Al₃Cu₂ [#164] was studied in SevenNet-l3i5 (machine-learned potential), where its average volume per atom equals 14.9 A^3/atom.

InBNSb [#8] was studied in PET-OMat-S (machine-learned potential) (remark: doubtful: it includes the strain energy of another functional's geometry), where its heat of formation equals 0.40 eV/atom.

Within PET-OMAD-S (machine-learned potential), AgSn [#194] is found to have an average volume per atom of 22.5 A^3/atom.

KInSn [#216] was studied in PBE, where its incompressibility equals 22 GPa.

Within MACE-MPA-0 (machine-learned potential), MoMn₃Ge₄ [#146] is found to have an average volume per atom of 14.2 A^3/atom.

AsAlO3 [R3m] was studied in SevenNet-l3i5+D3(BJ) (machine-learned potential), where its heat of formation equals -2.07 eV/atom.

Within PBEsol, InAlZnO4 [R3m] is found to have a m_e* of 0.25 m₀.

Within PBEsol, ordered AlSb₀.₈As₀.₂ [#160] is found to have a m_e* of 0.11 m₀.

Within r2SCAN, ordered GeS₀.₈Se₁.₂ [#164] (+1.2% biaxial strain parallel to (0001)) is found to have a DOS near E_F (about ±0.4 eV) of 0.167 states/eV per atom.

CuS (copper(II) sulfide) [#131] was studied in PBEsol+D3(BJ), where its DOS near E_F (about ±0.2 eV) equals 0.389 states/eV per atom and its Fermi velocity averaged over the Fermi surface equals 6.303 10⁵ m/s.

Sc₄Ga₃N₇ [#8] (at the lattice parameters of Sc₄In₃N₇) was studied in PBEsol, where its calculated smallest direct gap equals 1.549 eV.

Within PBE, ordered Sn₀.₁Si₀.₄Ge₀.₅ [#8] (ε_[001] = +1.5%, uniaxial) is found to have a first-shell Si bond distance (max.) of 2.463 angstrom and a mean ε_trans of -0.221 %.

Within rev-vdW-DF2, WS₃ (tungsten trisulfide) [#113] (at a pressure of 1.5 GPa) is found to have an average volume per atom of 27.4 A^3/atom.

TiVO₄ [#30] (ε_[001] = -1%, uniaxial) was studied in PET-OMat-S (machine-learned potential), where its average volume per atom equals 10.3 A^3/atom.

A sheet of WS2 (on the lattice of WSe2) was studied in r2SCAN, where its frequency of the lowest Γ-point optical mode (negative values denote imaginary frequencies) equals 278.2 cm-1.

HfSiO₄ (hafnium silicate) [#115] was studied in LDA, where its calculated smallest direct gap equals 2.330 eV.